{"compound": "monoclinic SbS2", "space_group": "C2/m, no. 12", "method": "LDA", "computed minimum direct band gap [eV]": 1.268}
{"compound": "triclinic C26H18Se2", "space_group": "P-1, no. 2", "system": "4 GPa", "method": "r2SCAN+rVV10", "computed minimum direct band gap [eV]": 1.907}
{"compound": "orthorhombic LiCuZnHfS4", "space_group": "P222, no. 16", "system": "-1% uniaxial deformation along [010]", "method": "HLE16", "computed minimum direct band gap [eV]": 2.020}
{"compound": "P", "space_group": "R-3m", "method": "rVV10", "computed minimum direct band gap [eV]": 2.526, "observed": "P (black phosphorus, Cmce): band gap 0.3 eV (bulk)"}
{"compound": "trigonal ordered ZnS0.25Se0.75", "space_group": "P3m1, no. 156", "method": "HSE03", "computed minimum direct band gap [eV]": 2.398}
{"compound": "GeHF3", "space_group": "P63", "system": "at 8 GPa", "method": "r2SCAN+D3(BJ)", "computed minimum direct band gap [eV]": 7.531}
{"compound": "triclinic C14H6Br2O2", "space_group": "P-1, no. 2", "system": "4 GPa", "method": "r2SCANh", "computed minimum direct band gap [eV]": 1.732}
{"compound": "monoclinic Cd3Hg2ZnTe6", "space_group": "Cm, no. 8", "system": "(001) plane strained biaxially by +3%, remaining dimensions unchanged", "method": "GGA-PBEsol", "remark": "doubtful: the gap is so narrow that the bands may be crossed or inverted", "computed minimum direct band gap [eV]": 0.066}